DFT results

formula	symmetry	case	functional	remark	top optical phonon [cm-1]
HfTe₂	#186	keeping the TiTe₂ lattice	r2SCAN+rVV10	without LO-TO splitting	205